Computed values

Within GGA-PBEsol, Au4Sn2BiSb (Cccm) is found to have a mean atomic volume of 23.1 Å3/atom.
Ag5Zn3 (P2/m) was studied in N12, where its mean atomic volume equals 16.0 Å3/atom.